Simulation summary

Formula & Theory & Optical dielectric constant (real part, 633 nm) & Imaginary part of the dielectric function at 633 nm \\
\hline
B2 PdZn & DFT-r2SCAN & -6.8 & 7.8 \\